Calculated properties

crystal	case	functional	remark	closest bonding distance of adsorbate N to surface In [Å]	closest bonding distance of adsorbate Ta to surface F [Å]	largest change in d(Ta–N) from the free to the adsorbed molecule [Å]	largest change in d(C–N) from the free to the adsorbed molecule [Å]
Ta(NMe2)5 adsorbed on fluorinated bixbyite In2O3(111), with 3.4 bridging F per nm²	coverage 0.56 per nm², intact	r²SCAN+rVV10	a bond of the surface opens	2.32	2.10	0.356	0.040